According to DFT-r2SCAN, a Be1 O3 Si1(01-15) slab (No. 167) has a specific surface energy of 0.97 J/m^2. At the DFT-r2SCAN level, the (10-11) surface of HfGeBr3Cl3 (R3) (remark: perhaps lowered by a distortion) shows a specific surface energy of 0.12 J/m^2. At the DFT-r2SCAN level, B2 Be2 O5 (No. 60) shows a shear modulus of 151 GPa and a Young's modulus (Y) of 355 GPa. According to r2SCAN+rVV10, Au3 Sn1 (No. 59) has a transport spin polarization (negative if minority spins dominate) of 0.00 %, a r.m.s. velocity on the Fermi surface of 10.67 10⁵ m/s, a lowest intraband plasma frequency over all polarization directions of 5.98 eV, a ρλ of 13.6 10⁻¹⁶ Ω m², a (ρλ)_min (best transport axis) of 12.1 10⁻¹⁶ Ω m² and a worst-axis ρλ product of 15.9 10⁻¹⁶ Ω m².